Simulation summary

unsupported 6-cation-layer Hf0.5Zr0.5O2 (100) slab cleaved from the antipolar Pbca phase, uncapped, strained +3% along both in-plane axes, Hf and Zr each occupying every other cation plane, face indexed on a 10.0 × 5.2 × 5.1 Å lattice
functional: r2SCAN+rVV10
remark: not checked against measurements
average metal–oxygen bond distance for surface O bonded to 2 cations: 1.98 Å
mean net Bader charge of surface O coordinated to 2 metal atoms: -1.21 e
average metal–oxygen bond distance for surface O bonded to 4 cations: 2.26 Å
mean net Bader charge of surface O coordinated to 4 metal atoms: -1.38 e